At the PBE+D3 level, AlP (space group F-43m) (on the lattice of AlAs) (remark: without LO-TO splitting) shows an ω_max(Γ) of 378 cm-1. In the lab, unstrained AlP (F-43m) shows a zone-centre TO phonon of 54.6 meV (300 K). According to DFT (r2SCAN), antifluorite Li2Te (at 6 GPa) (remark: without LO-TO splitting) has an ω_max(Γ) of 370 cm-1.